Calculated properties

The recoil ejection of TiO from the surface of initially bare TiN(100), then modified (N replaced by 2 O: 8.4 per nm²) (kick along the outward normal to the group TiO as a whole with ligands that it shared with its neighbours, which has 1 Ti-N, 3 Ti-O and 2 O-Ti bonds to the surface and whose Ti lies 2.55 Å below the highest atom, 0.71 nm² cell at 0 K, one trajectory after a recoil of 12.57 eV) was studied in r2SCAN molecular dynamics, where its magnetic moment within the TiO's atomic spheres (at 8.77 fs) equals 0.58 μB, its magnetic moment within the TiO's atomic spheres (at 18.26 fs) equals 0.79 μB, its magnetic moment within the TiO's atomic spheres (at 28.79 fs) equals 0.86 μB, its magnetic moment within the TiO's atomic spheres (at 41.56 fs) equals 0.97 μB, its magnetic moment within the TiO's atomic spheres (at 54.63 fs) equals 1.20 μB and its magnetic moment within the TiO's atomic spheres (at 74.28 fs) equals 1.16 μB.